According to r2SCAN+rVV10, Ca<sub>2</sub>CuSb<sub>2</sub> (Cmc2<sub>1</sub>, no. 36) has a number of 3d electrons per copper atom in filled states of 9.8, an occupied Cu 3d band center relative to the Fermi level of -2.60 eV, a number of 5s electrons per antimony atom in filled states of 1.8, an occupied Sb 5s band center relative to the Fermi level of -8.85 eV, a number of 5p electrons per antimony atom in filled states of 4.6 and an occupied Sb 5p band center relative to the Fermi level of -1.83 eV. At the r2SCAN+U level, Fe2PtO6 (Pnnm) shows an average Bader volume of Fe of 7.3 Å³, an average Bader volume of Pt of 11.8 Å³ and an average Bader volume of O of 11.8 Å³. At the r2SCAN+U level, AcO<sub>6</sub>Ra<sub>2</sub>U (Fm-3m, no. 225) shows an absolute value of the spin moment μ<sub>S</sub> at the U site (SOC included) of 0.84 μB. At the r²SCAN level, Ni2GeSe4 (Pnma) shows a principal EFG component V<sub>zz</sub> at the Ge site of -1.23 ×10²¹ V/m², an EFG asymmetry parameter η at the Ge site of 0.18, a modulus of the germanium nuclear quadrupole coupling e²Qq/h of 5.81 MHz and a maximum germanium nuclear quadrupole resonance (NQR) frequency of 0.966 MHz. At the r²SCAN level, Au<sub>8</sub>SrZn<sub>4</sub> (I4/mmm, no. 139) shows a partial DOS of Sr 4d states at E<sub>F</sub> per eV and Sr atom of 0.37, a partial DOS of Au 5d states at E<sub>F</sub> per eV and Au atom of 0.069 and a partial DOS of Zn 3d states at E<sub>F</sub> per eV and Zn atom of 0.007. According to r²SCAN, MgPt<sub>2</sub> (Pnma, no. 62) has an ε<sub>2</sub> at 3 eV excluding the intraband (Drude) term of 12 and an ε<sub>2</sub> at 5 eV excluding the intraband (Drude) term of 5.4. According to r²SCAN, V4Cr3Fe (P4/mmm) has a μ_0M_s of 0.16 T and a Fermi-level spin polarization of -55 %. According to r²SCAN, La3Ni2Pd2Si4 (Immm) has a spectral reflectance R(λ) at 450 nm of 40 %, a spectral reflectance R(λ) at 550 nm of 41 %, a spectral reflectance R(λ) at 633 nm of 46 % and a spectral reflectance R(λ) at 650 nm of 48 %. At the r2SCAN+rVV10 level, C<sub>16</sub>H<sub>13</sub>N<sub>3</sub>O<sub>4</sub>S<sub>2</sub> (P-1, no. 2) shows a Bader partial charge averaged over C sites of 0.14 e, a Bader partial charge averaged over H sites of 0.08 e, a Bader partial charge averaged over O sites of -1.36 e, a Bader partial charge averaged over N sites of -1.34 e and a Bader partial charge averaged over S sites of 3.13 e. According to r2SCAN+rVV10, C<sub>40</sub>H<sub>24</sub>CuN<sub>6</sub>O<sub>6</sub> (P-1, no. 2) has an incompressibility of 17 GPa. According to r2SCAN+U shifted to the HSE06 gap, MnIn2HfO6 (R3) has a static refractive index n(0) of 2.01, an ε<sub>∞</sub> of 4.06, a n(589 nm) of 2.07, a Δn (long-wavelength limit) of 0.056, a birefringence at a wavelength of 589 nm of 0.066 and a direct optical absorption onset E<sub>onset</sub> at 1 μm⁻¹ of 3.03 eV. According to r²SCAN, In<sub>4</sub>IrRhSc<sub>2</sub> (Amm2, no. 38) has a Bader partial charge averaged over Sc sites of 1.58 e, a Bader partial charge averaged over Rh sites of -1.44 e, a Bader partial charge averaged over Ir sites of -1.78 e and a Bader partial charge averaged over In sites of 0.02 e. At the r²SCAN level, GePt<sub>3</sub> (C2/m, no. 12) shows a free-carrier plasma frequency of 1.76 eV, a root-mean-square Fermi velocity of 3.25 ×10⁵ m/s, a product of resistivity and mean free path of 55.4 ×10⁻¹⁶ Ω m², a minimum plasma energy ħω_p of 1.58 eV, a largest principal plasma frequency of 1.95 eV and a resistivity × MFP along the best axis of 47.0 ×10⁻¹⁶ Ω m². According to r²SCAN, MgPd2Cu2 (C2/m) has an unscreened plasma energy of the conduction electrons of 6.59 eV, an unscreened plasma energy (minimum over polarisation directions) of 6.44 eV, a localised surface plasmon Q factor (−ε<sub>1</sub>/ε<sub>2</sub>) for 633 nm light of 0.51, a solar-weighted absorptance of an optically thick sample of 31 %, a visible transmittance T<sub>vis</sub> at a film thickness of 10 nm of 32 % and a width of the energy range where the principal components of Re ε differ in sign of 0.00 eV. According to r2SCAN+rVV10, LiTl2CuTe2 (Ibam) has an E_above_hull of 50 meV per atom, a cohesive energy E<sub>c</sub> of 3.02 eV atom⁻¹, a ρ of 7.54 g/cm^3 and an E<sub>form</sub> (SOC) of -0.396 eV atom⁻¹. According to r²SCAN, AgIr<sub>5</sub>Sc<sub>6</sub> (Immm, no. 71) has an incompressibility of 161 GPa. According to r²SCAN, Al<sub>3</sub>Ni<sub>4</sub>Sc<sub>2</sub> (Cmce, no. 64) has a perceptual lightness L* of 79, a CIELAB a* (+ red, − green) of 1, a CIE b* of 6 and a CIELAB chroma of 6. According to r2SCAN+rVV10, AgPaSe<sub>3</sub> (C2/m, no. 12) has a computed min. direct gap (incl. SOC) of 0.99 eV. At the r²SCAN level, GaIn<sub>3</sub>Mg (P-1, no. 2) shows an unscreened plasma energy of the conduction electrons of 6.92 eV, an unscreened plasma energy (minimum over polarisation directions) of 5.93 eV, an energy of the lowest plasmon mode of 11.70 eV, a localised surface plasmon Q factor (−ε<sub>1</sub>/ε<sub>2</sub>) for 633 nm light of 1.6, a solar-weighted absorptance of an optically thick sample of 14 % and a visible transmittance T<sub>vis</sub> at a film thickness of 10 nm of 12 %. At the r2SCAN+rVV10 level, PaRb<sub>2</sub>SnTe<sub>4</sub> (P2/m, no. 10) shows a Bader partial charge averaged over Rb sites of 0.78 e, a Bader partial charge averaged over Pa sites of 1.89 e, a Bader partial charge averaged over Sn sites of 0.78 e and a Bader partial charge averaged over Te sites of -1.06 e. At the r²SCAN level, Mg6PtGa (I4/mmm) shows a N(E<sub>F</sub>) with SOC of 0.29 per eV per atom. At the r2SCAN+rVV10 level, AsSe<sub>4</sub>Sn (C2/m, no. 12) shows a width of the energy range where the principal components of Re ε differ in sign of 0.32 eV and a mean ε2 over 800–2500 nm (interband only, no Drude term) of 6.4. According to r2SCAN + SOC, Ba2Sc2O5 (Pbam) has a spin splitting of the valence band of 0.00 meV, a valence-band spin-splitting constant of 0.00 eV Å, a conduction band spin-splitting energy of 0.00 meV and a conduction-band spin-splitting coefficient α of 0.00 eV Å. At the r²SCAN level, Co<sub>16</sub>Si<sub>7</sub>Zr<sub>6</sub> G phase shows a largest sphere-integrated spin magnetisation of 1.22 μB and a stabilization energy of the best altermagnetic state over the best competing magnetic state of -70 meV per magnetic atom. According to r2SCAN+rVV10, Ac<sub>2</sub>Br<sub>2</sub>Pb (R-3m, no. 166) has an ab-plane effective electron mass of 0.29 m_0 and an electron mass parallel to the c-axis of 0.97 m_0. At the r²SCAN level, Y4IrZn3 (P4/mmm) shows a second-order elastic constant C<sub>11</sub> of 119 GPa, a second-order elastic constant C<sub>12</sub> of 64.1 GPa, a second-order elastic constant C<sub>13</sub> of 57.7 GPa, a second-order elastic constant C<sub>33</sub> of 105 GPa, a second-order elastic constant C<sub>44</sub> of 49.7 GPa and a second-order elastic constant C<sub>66</sub> of 49.5 GPa. At the r²SCAN level, CaLa<sub>3</sub>O<sub>8</sub>V (Cmcm, no. 63) shows a CBM effective mass of 5.40 m_0. At the r2SCAN+rVV10 level, K3LiNp2Te6 (C2/m) shows a principal EFG component V<sub>zz</sub> at the Li site of 0.01 ×10²¹ V/m², an EFG asymmetry parameter η at the Li site of 0.31, a modulus of the lithium nuclear quadrupole coupling e²Qq/h of 0.0096 MHz and a maximum lithium nuclear quadrupole resonance (NQR) frequency of 0.0049 MHz. At the r²SCAN level, F<sub>4</sub>FrHg (C2/c, no. 15) shows a principal EFG component V<sub>zz</sub> at the Fr site of -6.02 ×10²¹ V/m² and an EFG asymmetry parameter η at the Fr site of 0.01. At the r²SCAN level, PdTi<sub>2</sub>Zn<sub>2</sub> (Cmmm, no. 65) shows an incompressibility of 129 GPa. At the r²SCAN level, AlAu<sub>4</sub>Y<sub>2</sub> (R-3m, no. 166) shows a DOS at the Fermi level of 0.44 per eV per atom. At the r²SCAN level, CoFe<sub>2</sub>NPt (P4/mmm, no. 123) shows a perceptual lightness L* of 77, a CIELAB a* (+ red, − green) of 2, a CIE b* of 0.00 and a CIELAB chroma of 2.